Calculated properties

Q: What does r2SCAN give for triclinic RbK3Sn2I12 in P1, #1?
A: The avg. distance from Rb to its 8 NNs is 3.800 Å.